First-principles data

1. Mg3Y2Au4, (10-10) film, about 8 Å thick (on the ordered crystal's own axes), with Pd for the outermost Au: HSE06 N(E) within ~0.2 eV of E<sub>F</sub> 0.434 states/eV per atom
2. NiSbAs (Pmn2<sub>1</sub>): HSE06 N(E) within ~0.2 eV of E<sub>F</sub> 0.321 states/eV per atom
3. (100)-oriented Au<sub>3</sub>Sn<sub>2</sub>Bi surface (P2<sub>1</sub>/m), 14.4 Å film: r2SCAN+SOC (remark: doubtful: it includes the strain energy of another functional's geometry) surface formation energy 0.42 J m⁻²
4. Co<sub>2</sub>AlGe (P4/mmm), substitutional Si impurity at the Ge site, 1 in 8: LDA (remark: doubtful: it includes the strain energy of another functional's geometry) substitution energy E<sub>sub</sub> -0.86 eV
5. ScZn<sub>2</sub> (P-62m), substitutional Mg impurity at the Sc site, 1 in 9: PBEsol substitution energy E<sub>sub</sub> 0.85 eV
6. Ta<sub>2</sub>Hf<sub>2</sub>C<sub>3</sub> (C2/m): r2SCAN density 13.59 g/cm³, average nearest-neighbor distance 2.183 angstrom, average bond length from Hf to its 4 closest atoms 2.263 angstrom
7. (110)-oriented Sr<sub>8</sub>Ca surface (I4/mmm), 17.6 Å film: PBEsol surface formation energy 0.39 J m⁻²
8. MgSnN2 (I-42d), (110) surface, 6.8 Å film: HSE06 average nearest-neighbor distance 2.008 angstrom, vertical distance between the film's topmost and bottommost nuclei 5.226 angstrom, minimum interatomic distance 1.937 angstrom
9. TiTa<sub>5</sub>Al<sub>2</sub>C<sub>4</sub> (P-3m1), neutral Ta-on-Al antisite defect, 48-atom cell, from the pure elements: r2SCAN E<sub>form</sub> 1.26 eV
10. Ti<sub>4</sub>Ag<sub>2</sub>Al<sub>9</sub>Fe (Cm), far pair: HSE06 (remark: doubtful: it includes the strain energy of another functional's geometry) pair interaction energy (negative = attractive) 0.402 eV
11. Au<sub>2</sub>AgTe<sub>4</sub> (C2/c), neutral Au self-interstitial, 28-atom cell, from the pure elements: TM (remark: doubtful: it includes the strain energy of another functional's geometry) E<sub>form</sub> 0.04 eV
12. CaHf<sub>3</sub>N<sub>4</sub> (P6<sub>3</sub>/mmc): SevenNet-l3i5 (machine-learned potential) ΔE<sub>f</sub> -1.69 eV atom⁻¹